## amorphous In-Ga-Zn oxide (In:Ga:Zn = 2:1:3), O atom (bonded to 1 In and 2 Zn; 3.32 Å from the defect) at an O vacancy (charge 0; the missing O was bonded to 1 Ga and 2 Zn; nearest metals Ga at 1.4 Å, Zn at 1.5 Å, Zn at 2.1 Å, Zn at 3.1 Å and In at 3.5 Å)
LAK on r2SCAN geometries results
remark: such values missed their lab check; a learned potential made the glass
C_Q(¹⁷O): 5.69 MHz